Formula  Space group  Case  Theory  Remark  Result
Sr2NaIO6  P21/c  holes  HSE06+SOC  The holes are so heavy that they may hop rather than move in bands, which the calculation assumes  Seebeck coefficient at 900 K (doping 1e+18 per cm³) 882 μV/K; Seebeck coefficient at 900 K (doping 1e+19 per cm³) 684 μV/K; Seebeck coefficient at 900 K (doping 1e+20 per cm³) 485 μV/K; Seebeck coefficient at 900 K (doping 1e+21 per cm³) 288 μV/K
SnCuY3S7  P63  holes  HSE06+SOC  -  Seebeck coefficient at 900 K (doping 1e+18 per cm³) 704 μV/K; Seebeck coefficient at 900 K (doping 1e+19 per cm³) 506 μV/K; Seebeck coefficient at 900 K (doping 1e+20 per cm³) 309 μV/K; Seebeck coefficient at 900 K (doping 1e+21 per cm³) 123 μV/K
terbium monoarsenide  Fm-3m  holes  r2SCAN+SOC  The undoped crystal's own electrons and holes change the coefficient by 10 μV/K or more up to 10²⁰ per cm³ at 300 K, up to 10²¹ at 600 K and up to 10²¹ at 900 K, and the second set's often at heavier doping and lower temperature too. Those values, of which some even have their sign reversed, hang on the overlap, and on giving electrons and holes the same relaxation time. r2SCAN can close a real gap. In the DFT code and without spin-orbit coupling, HSE06 gives these bands no gap  Seebeck coefficient at 900 K (doping 1e+18 per cm³) -18 μV/K; Seebeck coefficient at 900 K (doping 1e+19 per cm³) -18 μV/K; Seebeck coefficient at 900 K (doping 1e+20 per cm³) -14 μV/K; Seebeck coefficient at 900 K (doping 1e+21 per cm³) 31 μV/K
Zn2MgS3  Cmc21  holes  r2SCAN+SOC  -  Seebeck coefficient at 900 K (doping 1e+18 per cm³) 760 μV/K; Seebeck coefficient at 900 K (doping 1e+19 per cm³) 562 μV/K; Seebeck coefficient at 900 K (doping 1e+20 per cm³) 365 μV/K; Seebeck coefficient at 900 K (doping 1e+21 per cm³) 177 μV/K
TlBS2  R-3m  holes  r2SCAN+SOC  -  Seebeck coefficient at 900 K (doping 1e+18 per cm³) 797 μV/K; Seebeck coefficient at 900 K (doping 1e+19 per cm³) 598 μV/K; Seebeck coefficient at 900 K (doping 1e+20 per cm³) 400 μV/K; Seebeck coefficient at 900 K (doping 1e+21 per cm³) 201 μV/K
ordered Mg0.5Hg0.5Te  R3m  holes  HSE06+SOC  -  Seebeck coefficient at 900 K (doping 1e+18 per cm³) 484 μV/K; Seebeck coefficient at 900 K (doping 1e+19 per cm³) 397 μV/K; Seebeck coefficient at 900 K (doping 1e+20 per cm³) 217 μV/K; Seebeck coefficient at 900 K (doping 1e+21 per cm³) 78 μV/K
chalcopyrite MgSiN2  I-42d  holes  r2SCAN+SOC  -  Seebeck coefficient at 900 K (doping 1e+18 per cm³) 878 μV/K; Seebeck coefficient at 900 K (doping 1e+19 per cm³) 680 μV/K; Seebeck coefficient at 900 K (doping 1e+20 per cm³) 482 μV/K; Seebeck coefficient at 900 K (doping 1e+21 per cm³) 287 μV/K
ordered Cd0.75Zn0.25Se  P-43m  negative charge carriers (e⁻)  r2SCAN+SOC  -  Seebeck coefficient at 900 K (doping 1e+18 per cm³) -358 μV/K; Seebeck coefficient at 900 K (doping 1e+19 per cm³) -177 μV/K; Seebeck coefficient at 900 K (doping 1e+20 per cm³) -62 μV/K
ZrGeTe3Se  Cmc21  negative charge carriers (e⁻)  HSE06+SOC  -  Seebeck coefficient at 900 K (doping 1e+18 per cm³) -404 μV/K; Seebeck coefficient at 900 K (doping 1e+19 per cm³) -448 μV/K; Seebeck coefficient at 900 K (doping 1e+20 per cm³) -259 μV/K; Seebeck coefficient at 900 K (doping 1e+21 per cm³) -89 μV/K
MoBa2O3F4  Cc  negative charge carriers (e⁻)  HSE06+SOC  -  Seebeck coefficient at 900 K (doping 1e+18 per cm³) -790 μV/K; Seebeck coefficient at 900 K (doping 1e+19 per cm³) -591 μV/K; Seebeck coefficient at 900 K (doping 1e+20 per cm³) -393 μV/K; Seebeck coefficient at 900 K (doping 1e+21 per cm³) -196 μV/K
calcium molybdenum oxide  C2/m  holes  HSE06+SOC  The holes are so heavy that they may hop rather than move in bands, which the calculation assumes  Seebeck coefficient at 900 K (doping 1e+18 per cm³) 872 μV/K; Seebeck coefficient at 900 K (doping 1e+19 per cm³) 674 μV/K; Seebeck coefficient at 900 K (doping 1e+20 per cm³) 476 μV/K; Seebeck coefficient at 900 K (doping 1e+21 per cm³) 279 μV/K
MoVAlO7  Pnma  holes  HSE06+SOC  -  Seebeck coefficient at 900 K (doping 1e+18 per cm³) 816 μV/K; Seebeck coefficient at 900 K (doping 1e+19 per cm³) 618 μV/K; Seebeck coefficient at 900 K (doping 1e+20 per cm³) 420 μV/K; Seebeck coefficient at 900 K (doping 1e+21 per cm³) 227 μV/K